Compound  Symmetry  Theory  Result
rhombohedral In₂Sc₂N  R3̄m, No. 166  DFT-PBEsol  density of states N(E) averaged over approximately E_F ± 0.2 eV 0.579 states/eV per atom; Voigt–Reuss–Hill shear modulus 24.65 GPa; VRH Young's modulus 67.87 GPa; C11 172.2 GPa; C12 57.44 GPa; C13 37.20 GPa
Cs3O4F  I4/mmm  HSEsol  density of states N(E) averaged over approximately E_F ± 0.2 eV 1.030 states/eV per atom
monoclinic Ga₃PtY₂  Cm, No. 8  DFT-r2SCAN  density of states N(E) averaged over approximately E_F ± 0.2 eV 0.405 states/eV per atom
orthorhombic In (indium)  Cmcm, No. 63  DFT-HSE06  density of states N(E) averaged over approximately E_F ± 0.2 eV 0.403 states/eV per atom